Calculated properties

Q: What does HSE06 on r2SCAN geometries give for a Zn atom (bonded to 4 O; 3.30 Å from the defect) at an O vacancy holding one H (charge -1; as H on metal; the missing O was bonded to 2 In and 1 Ga; nearest metals Ga at 1.9 Å, In at 2.0 Å, In at 2.2 Å, Zn at 3.3 Å and Zn at 3.4 Å) in amorphous InGaZnO4 of low density (4.75 g/cm³) (remark: such values missed their lab check; a learned potential made the glass; the structure isn't a minimum in HSE06; metals trap two of the electrons, and in HSE06 such forms are almost never as stable as charge +1)?
A: The C_Q (e²qQ/h) of ⁶⁷Zn is 40.9 MHz.